Calculated properties

Crystal, Space group, Case, Method, Computed bandgap energy [eV]
Au2SnSb, R-3m, "+1.5% biaxial strain in the (11-20) plane, other dimensions held", HSE12s, 0.00
In5GaP4As2, No. 1, -, HSE06, 1.12
Mg3ZnO4, No. 221, at a pressure of 15 GPa, HSEsol, 4.57
Zr2Cu2Ag2InAl, No. 115, in the Zr2Pd2Ag2InAl lattice, optB88-vdW, 0.00